SnGe (Pmma)
functional: r²SCAN
shear modulus: 33 GPa
Young's modulus: 83 GPa

monoclinic CaAu3BiF2 (Pm)
functional: r²SCAN
net magnetic moment: 0.00 μB/atom

tetragonal Cr5CoGa3 (P4/nmm)
functional: r²SCAN
density: 7.37 g/cm³
energy above competing phases: 32 meV/atom
cohesive energy: 3.48 eV/atom
states at Fermi level: 0.35 per eV per atom

tetragonal TiMn2Rh (P4/mmm)
functional: r²SCAN
net magnetic moment: 0.39 μB/atom